Computed values

When Sc5Al2N7 in R-3m, rhombohedral (constrained to the Sc5Ga2N7 lattice) is calculated with GGA-PBE, the hole eff. mass (directional harmonic avg.) is 0.419 mₑ.